According to r2SCAN+rVV10, P_Ge (next to 4 Ge) in ordered Ge0.4Si0.6 (C2/m) (substituted fraction x = 1/12) (remark: doubtful: it includes the strain energy of another functional's geometry) has a substitutional energy of 0.57 eV.
At the MACE-MPA-0 (machine-learned potential) level, Sc_Hf (site 1 of 2) in HfSiC2 (Cm) (-1.5% biaxial strain in the (11-20) plane (indexed on the ordered cell), 1 in 8) shows a substitutional energy of 0.66 eV.
According to PBEsol, Ti_Ta (next to 4 Nb and 4 Ta) in ordered Ta0.75Nb0.25 (Fm-3m) (substituted fraction x = 1/24) has a substitutional energy of 0.15 eV.
According to SevenNet-l3i5 (machine-learned potential), Ag_Si (site 2 of 2) in ordered Ge0.25Si0.75O2 (C2) (substituted fraction x = 1/6) has a substitutional energy of 10.86 eV.
According to optB88-vdW, In_Sn in TiSnS2Se2 (P3m1) (substituted fraction x = 1/4) (remark: doubtful: it includes the strain energy of another functional's geometry) has a substitutional energy of 0.02 eV.
At the PBE+D3(BJ) level, N_S (site 2 of 3) in ordered W0.5Mo0.5S1.5Te0.5 (P3m1) (+3% biaxial strain in the (0001) plane (indexed on the ordered cell), 1 in 12) (remark: doubtful) shows a substitutional energy of 1.93 eV.
According to PBEsol, Cu_Co in CoNiSi4 (Pmmn) (substituted fraction x = 1/4) has a substitutional energy of 2.27 eV.
At the PET-OMat-S (machine-learned potential) level, Ti_Sc in ordered Sc0.8In0.2N (I4/m) (substituted fraction x = 1/12) shows a substitutional energy of 0.74 eV.